Q: What does r²SCAN give for intermetallic AuSn4(110) surface in I41/a, no. 88 (slab thickness = 6.6 Å)?
A: The N(E) within ~0.2 eV of E_F is 0.456 states/eV per atom.

Q: What does HSE give for a Zn-on-Ga substitution (Zn_Ga) (site 1 of 5) in Ga5AlP3As3 in P3m1, no. 156 (site fraction 1/15)?
A: The substitutional energy is 1.01 eV.

Q: What does r²SCAN give for a S-on-N substitution (S_N) in zirconium ruthenium nitride Zr4RuN2 in Cmcm, no. 63 (site fraction 1/8)?
A: The N(E) within ~0.4 eV of E_F is 0.460 states/eV per atom.

Q: What does GGA-PBEsol give for the (100) surface of scandium molybdenum silicide Sc2MoSi2 in P4/mbm, no. 127 (slab thickness = 10.0 Å)?
A: The calculated bandgap is 0.00 eV.

Q: What does HSE12s give for the (100) surface of calcium titanium iridium germanide CaTiIr2Ge in I-4m2, no. 119 (slab thickness = 4.0 Å) (remark: doubtful: it includes the strain energy of another functional's geometry)?
A: The surface energy σ is 1.52 J m⁻².

Q: What does GGA-PBEsol give for intermetallic Pd5AgZn4 in P4/mmm, no. 123?
A: The N(E) within ~0.4 eV of E_F is 0.256 states/eV per atom.

Q: What does DFT-LDA give for the potassium niobium arsenide K7NbAs4 in Pmn21, no. 31 (remark: doubtful: it includes the strain energy of another functional's geometry)?
A: The E_f is -0.56 eV per atom.

Q: What does v2-sregTM give for neutral interstitial Hf (Hf_i) in Hf3B2Bi in P63/mmc, no. 194 (periodic cell with 36 atoms)?
A: The N(E) within ~0.4 eV of E_F is 0.460 states/eV per atom.

Task: estimate the PBEsol+SOC result for a neutral In-site vacancy (V_In) in intermetallic ZrPtIn in F-43m, no. 216 (24-atom supercell, elemental reference states).
Answer: E_form 2.72 eV

Q: What does HSE give for the (110) surface of YZrZn2 in P4/mmm (7.2 Å film)?
A: The calculated bandgap is 0.00 eV.

Task: estimate the GGA-PBEsol result for the yttrium lutetium fluoride YLuF6 in Fm-3m, no. 225.
Answer: G_Hill 32.11 GPa, Hill-averaged Young's modulus 85.10 GPa, highest Γ-point phonon frequency of the simulation cell 599.4 cm-1, ΔH_mix relative to LuF3 (Pm-3m) and YF3 (Pm-3m) -0.401 meV per atom and Voigt-Reuss-Hill Poisson ratio ν_VRH 0.325

Task: estimate the HSE result for a freestanding sheet of lead bismuth sulfide Pb2Bi2S5 in P-3m1, no. 164 (1L).
Answer: calculated minimum direct band gap 1.421 eV

Q: What does SG4 give for a (001)-oriented slab of intermetallic LaRuSn (approximately 10 Å thick, indexed in the ordered unit cell, with Y on the outermost La sites)?
A: The N(E) within ~0.2 eV of E_F is 0.724 states/eV per atom.

Task: estimate the MACE-MPA-0 (machine-learned potential) result for FePd4Co3Pt in Cm.
Answer: isotropic aggregate V_S 2.633 km/s and Debye temperature from elastic constants 365.0 K

Task: estimate the GGA-PBEsol result for Hf3NbC4 in Cmmm.
Answer: N(E) within ~0.4 eV of E_F 0.234 states/eV per atom

Q: What does r²SCAN give for a Cd-on-Ag substitution (Cd_Ag) (site 2 of 5) in intermetallic Pd4Ag5Sn3 in P3m1, no. 156 (site fraction 1/20)?
A: The N(E) within ~0.4 eV of E_F is 0.359 states/eV per atom.

Task: estimate the r²SCAN result for a Sb-on-Sn substitution (Sb_Sn) (site 3 of 3) in intermetallic AuCuSn2 in P-1, no. 2 (site fraction 1/12).
Answer: substitutional energy 0.17 eV

Q: What does GGA-PBEsol give for intermetallic SrSc4Ni5(110) surface in P4/mmm, no. 123 (slab thickness = 9.0 Å)?
A: The surface energy σ is 1.18 J m⁻².

Q: What does HSE give for an As-on-Te substitution (As_Te) in Pb7S6Te in R-3m, no. 166 (site fraction 1/4)?
A: The calculated largest energy gap near the Fermi level is 0.595 eV and the calculated electronic gap between occupied and empty levels is 0.000 eV.

Task: estimate the PET-MAD-S 1.6+D3(BJ) (machine-learned potential) result for Bi2S2Se in Immm, no. 71.
Answer: atomic volume 29.5 Å³/atom

Task: estimate the HSE result for the gallium aluminum phosphide Ga5Al3P8 in Cm, no. 8.
Answer: calculated largest energy gap near the Fermi level 2.238 eV and calculated electronic gap between occupied and empty levels 2.238 eV

Task: estimate the r²SCAN result for a P-on-O substitution (P_O) (4-fold site) in titanium tantalum oxide TiTa3O6 in R-3, no. 148 (site fraction 1/24).
Answer: unit-cell parameter a 7.989 Å, unit-cell edge length c 14.48 Å, average distance from the dopant site to its 4 nearest neighbors 2.424 Å and relative change in volume per atom 1.687 %

Q: What does HSE give for a Cu-on-Pd substitution (Cu_Pd) in strontium palladium nickel arsenide Sr2PdNiAs4 in Pm, no. 6 (site fraction 1/4)?
A: The substitutional energy is 0.92 eV.

Task: estimate the HSE result for intermetallic Ti2Fe3Pt4(001) surface in C2/m, no. 12 (slab thickness = 23.0 Å).
Answer: N(E) within ~0.2 eV of E_F 0.363 states/eV per atom, spin polarization P close to the Fermi level -0.61 % and highest spin moment of any atom 3.515 μB

Q: What does DD-PBE0 give for a neutral As-site vacancy (V_As) in KNa2AsS4 in I-42m, no. 121 (periodic cell with 32 atoms)?
A: The calculated largest energy gap near the Fermi level is 1.424 eV, the calculated electronic gap between occupied and empty levels is 0.000 eV, the total magnetic moment per cell is 1 μB and the highest spin moment of any atom is 0.147 μB.

Task: estimate the HSE result for the (100) surface of strontium calcium telluride SrCaTe4 in P4/nbm, no. 125 (slab thickness = 3.4 Å).
Answer: surface energy σ 0.46 J m⁻²

Task: estimate the r²SCAN+SOC result for a neutral Ir-on-Al antisite (Ir_Al) in intermetallic Ta2IrAl3 in P63/mmc, no. 194 (periodic cell with 36 atoms).
Answer: N(E) within ~0.4 eV of E_F 0.520 states/eV per atom

Q: What does r²SCAN give for the barium iridium oxide Ba2IrO4 in I4/mmm, no. 139?
A: The N(E) within ~0.2 eV of E_F is 0.519 states/eV per atom.

Task: estimate the r²SCAN+SOC result for the (110) surface of YCuP in I41md (4.1 Å film).
Answer: N(E) within ~0.2 eV of E_F 0.520 states/eV per atom

Task: estimate the HSE12s result for Ba2SiO4(010) surface in P21/m, no. 11 (slab thickness = 11.4 Å).
Answer: calculated bandgap 5.00 eV

Q: What does HISS give for a (010) film of Ba4Ag2N (about 12 Å thick (on the ordered crystal's own axes))?
A: The N(E) within ~0.2 eV of E_F is 0.735 states/eV per atom.

Q: What does GGA-PBEsol give for a neutral Ni-site vacancy (V_Ni) (site 1 of 4) in intermetallic Zr2CoNi9 in P4/mmm, no. 123 (48-atom supercell, elemental reference states)?
A: The E_form is 1.86 eV.